Computed values

Bi3SbSe3 in P21/m was studied in r2SCAN+rVV10, where its elongation of the equilibrium shape equals 1.33, its flatness of the equilibrium shape equals 1.43, its share of the equilibrium shape on its main form of face equals 35 %, its mean surface energy of the equilibrium shape equals 0.30 J/m², its formation energy of a 5 nm particle equals -0.155 eV per atom and its sphericity of the equilibrium shape equals 0.87.
BeGeSb2 in I-42d was studied in r2SCAN+rVV10, where its elongation of the equilibrium shape equals 1.01, its flatness of the equilibrium shape equals 1, its mean surface energy of the equilibrium shape equals 0.88 J/m², its formation energy of a 5 nm particle equals 0.185 eV per atom and its sphericity of the equilibrium shape equals 0.97.
Within r2SCAN meta-GGA, orthorhombic LaTiO3 in Pnma is found to have an elongation of the equilibrium shape of 1.02, a flatness of the equilibrium shape of 1.02, a mean surface energy of the equilibrium shape of 1.244 J/m², a formation energy of a 5 nm particle of -3.398 eV per atom and a sphericity of the equilibrium shape of 0.94.
YCoGe in Pnma was studied in r2SCAN meta-GGA, where its elongation of the equilibrium shape equals 1.27, its flatness of the equilibrium shape equals 1.061, its mean surface energy of the equilibrium shape equals 1.31 J/m², its formation energy of a 5 nm particle equals -0.441 eV per atom and its sphericity of the equilibrium shape equals 0.92.
Within r2SCAN+rVV10, Ag2SiTe4Zn in I-4 is found to have an elongation of the equilibrium shape of 1.11, a flatness of the equilibrium shape of 1, a share of the equilibrium shape on its main form of face of 65 %, a mean surface energy of the equilibrium shape of 0.429 J/m², a formation energy of a 5 nm particle of -0.091 eV per atom and a sphericity of the equilibrium shape of 0.92.
Within r2SCAN+rVV10, BaNi2Sn2 in C2/m is found to have an elongation of the equilibrium shape of 1, a flatness of the equilibrium shape of 1.464, a share of the equilibrium shape on its main form of face of 31 %, a mean surface energy of the equilibrium shape of 0.97 J/m², a formation energy of a 5 nm particle of -0.254 eV per atom and a sphericity of the equilibrium shape of 0.92.
Within r2SCAN+rVV10, As3Sc5 in Pnma is found to have an elongation of the equilibrium shape of 1.03, a flatness of the equilibrium shape of 1.06, a share of the equilibrium shape on its main form of face of 24 %, a mean surface energy of the equilibrium shape of 1.424 J/m², a formation energy of a 5 nm particle of -1.051 eV per atom and a sphericity of the equilibrium shape of 0.96.
Within r2SCAN+rVV10, HfZr3 in P63/mmc is found to have an elongation of the equilibrium shape of 1.06, a flatness of the equilibrium shape of 1, a share of the equilibrium shape on its main form of face of 40 %, a mean surface energy of the equilibrium shape of 2.057 J/m², a formation energy of a 5 nm particle of 0.376 eV per atom and a sphericity of the equilibrium shape of 0.98.
magnesium boron nitride in P63/mmc was studied in r2SCAN meta-GGA, where its elongation of the equilibrium shape equals 1.94, its flatness of the equilibrium shape equals 1, its share of the equilibrium shape on its main form of face equals 46 %, its mean surface energy of the equilibrium shape equals 1.36 J/m², its formation energy of a 5 nm particle equals -0.896 eV per atom and its sphericity of the equilibrium shape equals 0.90.
CaY6Te8 in Fm-3m was studied in r2SCAN+rVV10, where its elongation of the equilibrium shape equals 1, its flatness of the equilibrium shape equals 1, its mean surface energy of the equilibrium shape equals 0.556 J/m² and its formation energy of a 5 nm particle equals -1.505 eV per atom.
FeZn in P4/mmm was studied in r2SCAN meta-GGA, where its elongation of the equilibrium shape equals 1.07, its flatness of the equilibrium shape equals 1, its mean surface energy of the equilibrium shape equals 1.824 J/m², its formation energy of a 5 nm particle equals 0.170 eV per atom and its sphericity of the equilibrium shape equals 0.95.
Within r2SCAN+rVV10, Gd5O12Y3 in I212121 is found to have an elongation of the equilibrium shape of 1.002, a flatness of the equilibrium shape of 1, a mean surface energy of the equilibrium shape of 1.21 J/m², a formation energy of a 5 nm particle of -3.666 eV per atom and a sphericity of the equilibrium shape of 0.86.
Within r2SCAN+rVV10, Ag3Mg4Rh in P4/mmm is found to have an elongation of the equilibrium shape of 1, a flatness of the equilibrium shape of 1.16, a share of the equilibrium shape on its main form of face of 40 %, a mean surface energy of the equilibrium shape of 1.292 J/m², a formation energy of a 5 nm particle of -0.103 eV per atom and a sphericity of the equilibrium shape of 0.95.
SbSc4Te4 in C2/m was studied in r2SCAN+rVV10, where its elongation of the equilibrium shape equals 1.06, its flatness of the equilibrium shape equals 1.204, its share of the equilibrium shape on its main form of face equals 49 %, its mean surface energy of the equilibrium shape equals 0.55 J/m², its formation energy of a 5 nm particle equals -1.244 eV per atom and its sphericity of the equilibrium shape equals 0.85.
Within r2SCAN meta-GGA, CaLaPt2 in Amm2 is found to have an elongation of the equilibrium shape of 1.07, a flatness of the equilibrium shape of 1.05, a share of the equilibrium shape on its main form of face of 62 %, a mean surface energy of the equilibrium shape of 0.827 J/m², a formation energy of a 5 nm particle of -0.980 eV per atom and a sphericity of the equilibrium shape of 0.88.
Sb2Sc5 in Cmcm was studied in r2SCAN+rVV10, where its elongation of the equilibrium shape equals 1.01, its flatness of the equilibrium shape equals 1.123, its mean surface energy of the equilibrium shape equals 1.18 J/m², its formation energy of a 5 nm particle equals -0.539 eV per atom and its sphericity of the equilibrium shape equals 0.91.